{"compound": "ZrMo2SiC4", "space_group": "P3m1", "system": "+0.5% biaxial strain in the (10-10) plane", "method": "r²SCAN", "lattice parameter c [Å]": 10.18, "density [g cm⁻³]": 5.752, "mean nearest-neighbour distance [Å]": 1.985, "minimum first-shell coordination distance d_min of Si [Å]": 1.865, "longest Si bond length in the first coordination shell [Å]": 2.046, "ε_zz (z normal to the (101̄0) plane) [%]": -0.435}
{"compound": "ScMn₂Si₂", "space_group": "I4/mmm", "method": "GGA-PBEsol", "B_0 [GPa]": 153}
{"compound": "paramontroseite vanadium dioxide", "space_group": "Pnma", "system": "-1% (001) biaxial strain", "method": "GGA-PBEsol", "near-Fermi-level density of states (DOS, window half-width ≈ 0.4 eV) [states/eV per atom]": 0.495, "spin polarization around the Fermi energy [%]": 83.52, "max. atomic spin moment m_s [μB]": 0.833, "total energy per atom referenced to zero strain [meV per atom]": 1.360, "half-trace of the in-plane stress tensor (compression negative) [GPa]": -2.252}
{"compound": "tetragonal zircon bismuth vanadate", "space_group": "I4₁/amd", "system": "(001) plane strained biaxially by +2.25%, remaining dimensions unchanged", "method": "r²SCAN", "lowest zone-center optical phonon frequency (negative if imaginary) [cm^-1]": -43.47}